First-principles data

With PET-OMAD-S (machine-learned potential), we obtain for cubic Sc₃In (remark: without LO-TO splitting) a highest zone-center phonon of 224 cm-1.